According to vdW-DF3-opt2, PbSn2Te2Se in C2 (remark: doubtful: it includes the strain energy of another functional's geometry) has an E_f of -0.38 eV per atom.
According to r2SCAN, titanium trialuminide in P63/mmc has an E_f of -0.36 eV per atom. Experimentally, TiAl3 (I4/mmm) has a formation enthalpy of -34 kcal/mol.
According to vdW-DF2, Zn2Cd3SSe4 in Imm2 has an E_f of -0.69 eV per atom.
At the MACE-MPA-0 (machine-learned potential) level, MgScSn2 in P4/mmm shows an E_f of -0.41 eV per atom.
At the LDA level, Ta2NbN3 in P-62c shows an E_f of -1.57 eV per atom.
At the AM05 level, Ga5P4As in I-4m2 (remark: doubtful: it includes the strain energy of another functional's geometry) shows an E_f of -0.39 eV per atom.
At the WC level, Cs2NaRhCl6 in Fm-3m (remark: doubtful: it includes the strain energy of another functional's geometry) shows an E_f of -1.49 eV per atom.
At the r2SCAN level, Ta2MoRh in P4/mmm shows an E_f of -0.36 eV per atom.
At the MACE-MPA-0 (machine-learned potential) level, Zr2Al3Ge in Pmm2 shows an E_f of -0.40 eV per atom.
According to AM05, MoTiSiGe3 in C2 has an E_f of -0.42 eV per atom.
At the GAM level, Al2SnTe in I-42d shows an E_f of 0.49 eV per atom.
According to LDA, MoCuZn2 in P4/mmm has an E_f of -0.02 eV per atom.